Computed values

## monoclinic Tl₂RuCl₂Br₄ (space group C2/m, monoclinic), (001)-oriented surface, 5.8 Å film
r2SCAN meta-GGA results
average nearest-neighbor distance: 2.596 Å
slab thickness d between the centres of the outermost atoms: 2.897 Å
shortest interatomic distance: 2.305 Å